Simulation summary

1. SnHf2SiO8 (I-4m2): PBE0@PBE calculated band gap 6.13 eV
2. Sn2SbAuS5 (P3m1): PET-OMAD-S (machine-learned potential) volume 22.7 Å³ per atom
3. LiNbO2 (P63/mmc), +1% biaxial strain in the (0001) plane, other dimensions held: PBE static permittivity 16.9
4. Ga2ZnSe2Te2 (C2): PBE (remark: doubtful: it includes the strain energy of another functional's geometry) energy of formation -0.49 eV per atom